DFT results

## NbW3S3Se5 (P3m1), point defect Cl_S (site 1 of 3), 1 out of 9
rSCAN results
electronic DOS in a window of about ±0.4 eV centered on the Fermi energy: 0.311 states/eV per atom

## (1 0 0)-oriented Ta2RuPt surface (I4/mmm), t_film = 6.1 Å
HSE06 results
calculated electronic band gap: 0.00 eV

## (1 1 0)-oriented LiNbIrAl surface (F-43m), t_film = 4.3 Å
vdW-DF-C09 results
calculated electronic band gap: 0.00 eV

## (1 0 0)-oriented TiVC surface (I-4m2), t_film = 4.1 Å
WC results
remark: doubtful: it includes the strain energy of another functional's geometry
specific surface energy: 2.30 J/m²

## Pt5Cu2Ga (Pbam), (100) surface, 5.4 Å film
r2SCAN results
specific surface energy: 1.95 J/m²

## MgGa2Se4 (P-42m)
SevenNet-0 (machine-learned potential) results
bulk elastic modulus: 37 GPa

## (10-10)-oriented copper diselenide surface (P63/mmc), t_film = 9.8 Å
SCAN+rVV10 results
electronic DOS in a window of about ±0.2 eV centered on the Fermi energy: 0.550 states/eV per atom

## TaIrSi (F-43m), point defect Ru_Ir, 1 out of 16
SG4 results
substitution energy: 1.46 eV